Calculated properties

With optB88-vdW on rev-vdW-DF2 geometries, we obtain for an ordered monolayer of the thiol C12H26S (R-SH → RS* + ½ H2, R = dodecyl) on bare Cu(110) (5.58 molecules per nm², 1 per cell) (remark: this kind of calculation missed its lab check; without the metal adatoms that real thiolates bind; such changes were mostly too negative; noisy by about 0.05 eV; a thicker slab binds a little more weakly) a ΔΦ of -0.70 eV.
Calculations on an ordered monolayer of the sulfonic acid C8H18O3S (R-SO3H → RSO3* + H*, R = octyl, H* on a surface anion) on adsorbate-free GaN(10-10) (grafting density 2.43 molecules/nm², 2 per simulation cell) with r2SCAN+rVV10 on rev-vdW-DF2 geometries (remark: this kind of calculation missed its lab check; such changes were mostly too negative) yield a change in work function after coating, taken as the vacuum-level step with band bending neglected of -0.05 eV.
Calculations on an ordered monolayer of the amine C8H19N (R-NH2 → RNH2*, R = octyl) on clean wurtzite ZnO(10-10) (grafting density 3.98 molecules/nm², 2 per simulation cell) with rev-vdW-DF2 (remark: this kind of calculation missed its lab check; such changes were mostly too negative) yield a change in work function after coating, taken as the vacuum-level step with band bending neglected of -2.47 eV.
Calculations on an ordered monolayer of the carboxylic acid C5H10O2 (R-COOH → RCOO* + ½ H2, R = butyl) on clean Rh(111) (grafting density 5.36 molecules/nm², 1 per simulation cell) with optB88-vdW on rev-vdW-DF2 geometries (remark: this kind of calculation missed its lab check; such changes were mostly too negative; noisy by about 0.05 eV) yield a ΔΦ of -1.68 eV.